Calculated properties

## Pnma LaRhO3(100) on P31c Si3N4(10-10)
r2SCAN+rVV10 results
ideal work of separation: 4.11 J m⁻²
closest atomic contact across the interface: 1.65 Å
dipole potential step across the interface: -3.12 eV